Simulation summary

Formula & Space group & Case & Functional & Work function [eV] \\
\hline
In2SbP & P-4m2 & (001) surface, ending in Sb over In & r²SCAN+rVV10 & 5.42 \\
ScGe2 & Cmcm & (010) surface, ending in Sc over Ge & r2SCAN & 2.76 \\